r²SCAN gives CaSiO₃ (monocalcium silicate) (I4₁/a, tetragonal) a free path beyond which half of the heat is carried at 300 K by the Boltzmann equation in r2SCAN of 47.2 nm and a share of the heat-carrying phonons' scattering that is by four-phonon collisions at 300 K by the Boltzmann equation in r2SCAN of 4.4 %. r²SCAN predicts that pyrite-type PbO2 (Pa-3) has a free path beyond which half of the heat is carried at 300 K by the Boltzmann equation in r2SCAN of 8.2 nm and a share of the heat-carrying phonons' scattering that is by four-phonon collisions at 300 K by the Boltzmann equation in r2SCAN of 15.0 %. r²SCAN predicts that SnSi₃O₈ (P3₂21, trigonal) has a free path beyond which half of the heat is carried at 300 K by the Boltzmann equation in r2SCAN of 24.8 nm, a mean lattice thermal conductivity with one isotope of each element at 300 K by the Boltzmann equation in r2SCAN of 1.90 W/(m K) and a share of the heat-carrying phonons' scattering that is by four-phonon collisions at 300 K by the Boltzmann equation in r2SCAN of 35.0 %. r²SCAN gives EuB₂S₄ (P2₁/c, monoclinic) a free path beyond which half of the heat is carried at 300 K by the Boltzmann equation in r2SCAN of 22.0 nm and a share of the heat-carrying phonons' scattering that is by four-phonon collisions at 300 K by the Boltzmann equation in r2SCAN of 7.7 %. r²SCAN gives calcium metagermanate garnet a free path beyond which half of the heat is carried at 300 K by the Boltzmann equation in r2SCAN of 50.6 nm and a share of the heat-carrying phonons' scattering that is by four-phonon collisions at 300 K by the Boltzmann equation in r2SCAN of 4.0 %. r²SCAN gives Li₂Ni₃F₈ (C2/m, monoclinic) a free path beyond which half of the heat is carried at 300 K by the Boltzmann equation in r2SCAN of 35.4 nm and a share of the heat-carrying phonons' scattering that is by four-phonon collisions at 300 K by the Boltzmann equation in r2SCAN of 7.9 %. r²SCAN gives In₃CrO₆ (R3̄, rhombohedral) a free path beyond which half of the heat is carried at 300 K by the Boltzmann equation in r2SCAN of 146.8 nm and a share of the heat-carrying phonons' scattering that is by four-phonon collisions at 300 K by the Boltzmann equation in r2SCAN of 3.5 %. r²SCAN gives Ca₅Nb₄O₁₅ (P3̄c1, trigonal) a free path beyond which half of the heat is carried at 300 K by the Boltzmann equation in r2SCAN of 11.7 nm and a share of the heat-carrying phonons' scattering that is by four-phonon collisions at 300 K by the Boltzmann equation in r2SCAN of 16.6 %.